First-principles data

| compound | system | theory | remark | result |
|---|---|---|---|---|
| TiN (100), bare | reaction Mo(CO)6 → Mo(CO)5* + CO* at a full inhibitor layer of ethanol (bound by EtOH → C2H5O* + ½ H2; 6.7 per nm²), 1.78 nm² surface unit cell | optB88-vdW//r²SCAN+rVV10 | not checked against measurements; from a constrained structure, not a true saddle; its electronic state is in doubt | activation barrier (from the adsorbed state) 1.89 eV |
| clean (110) facet of W | reaction [C6H6N]* + WF6 → F* + [C6H6N]WF5* at a full inhibitor layer of aniline (bound by aniline → C6H6N* + ½ H2; 2.7 per nm²), 1.48 nm² surface unit cell | r²SCAN+rVV10 | not checked against measurements; from a constrained structure, not a true saddle; the adsorbed precursor is ionized, so this holds only at about one per cell | activation barrier (from the adsorbed state) 1.21 eV |
| bare Ru(0001) | reaction C6H17N2Si* → CH2* + C5H15N2Si* at a full inhibitor layer of bis(dimethylamino)dimethylsilane (bound by SiMe2(NMe2)2 → SiC6H17N2* + ½ H2; 1.9 per nm²), 1.57 nm² cell | rev-vdW-DF2//r²SCAN+rVV10 | r2SCAN+rVV10 missed its lab check on layers' densities and losses | activation barrier 0.22 eV |
| clean (111) facet of Cu | reaction CoCp(CO)2 → Co(CO)2* + C5H5* (CoCp(CO)2 = dicarbonyl(cyclopentadienyl)cobalt), 0.88 nm² surface unit cell | RPBE//r²SCAN+rVV10 | r2SCAN+rVV10 missed its lab check on barriers; a lower path may exist; a structure isn't fully relaxed; its electronic state is in doubt; the path was followed in a higher electronic state; the saddle may be that of another motion | activation barrier (from the adsorbed state) 0.67 eV; transition-state energy (relative to the separated reactants) 1.34 eV |